{"formula": "ZrCo₂Cu", "sg": "P4/mmm, tetragonal", "xc": "r2SCAN", "interband ε2 (0.5 eV)": 22, "interband ε2 (0.75 eV)": 21, "interband ε2 (1 eV)": 27, "interband ε2 (1.25 eV)": 28, "interband ε2 (1.5 eV)": 33, "interband ε2 (2 eV)": 41}
{"formula": "Au₄Zn₂Ga", "sg": "Cmcm, orthorhombic", "xc": "r2SCAN", "nearest neighbours (Au–Ga) [Å]": 2.54, "nearest neighbours (Au–Zn) [Å]": 2.66}
{"formula": "Sr₃B₂Se₆", "sg": "C2/c, monoclinic", "xc": "HSE06", "theoretical least direct gap [eV]": 2.73, "theoretical band gap with spin-orbit coupling [eV]": 2.70}
{"formula": "C₆H₁₈N₂O₁₀Te₂V₂", "sg": "P2₁/c, monoclinic", "xc": "r2SCAN+U+rVV10", "elastic constant (C11) [GPa]": 55.5, "elastic constant (C12) [GPa]": 27.3, "elastic constant (C13) [GPa]": 19.3, "elastic constant (C22) [GPa]": 32.0, "elastic constant (C23) [GPa]": 11.2, "elastic constant (C33) [GPa]": 53.6}